Computed values

cubic lanthanum yttrium aluminum oxide (La₃Y₂Al₃O₁₂) in Ia3̄d, ion: O, by: vacancy, directions: 1 by a learned potential (on structures that it relaxed and DFT didn't) => O vacancy migration barrier along the lowest-energy path (machine-learning potential) 1.24 eV
A-lanthanum oxide, ion: O, by: vacancy, directions: 1 by a learned potential (on structures that it relaxed and DFT didn't) => O vacancy migration barrier along the lowest-energy path (machine-learning potential) 0.53 eV
Al3VO6 in R3, ion: O, by: vacancy, directions: 1 by a learned potential (on structures that it relaxed and DFT didn't) => O vacancy migration barrier along the lowest-energy path (machine-learning potential) 1.44 eV
rhombohedral magnesium cobalt oxide (Mg₆CoO₇) in R3̄, ion: O, by: vacancy, directions: 1 by a learned potential (on structures that it relaxed and DFT didn't) => O vacancy migration barrier along the lowest-energy path (machine-learning potential) 2.09 eV
monoclinic KLaMgWO₆ in Pc, ion: O, by: vacancy, directions: 1 by a learned potential (on structures that it relaxed and DFT didn't) => O vacancy migration barrier along the lowest-energy path (machine-learning potential) 1.17 eV
Zn2ScTi2TaO10 in Pbcm, ion: O, by: vacancy, directions: 1 by a learned potential (on structures that it relaxed and DFT didn't) => O vacancy migration barrier along the lowest-energy path (machine-learning potential) 0.14 eV
double perovskite Ca₂MgTeO₆, ion: O, by: vacancy, directions: 1 by a learned potential (on structures that it relaxed and DFT didn't) => O vacancy migration barrier along the lowest-energy path (machine-learning potential) 1.80 eV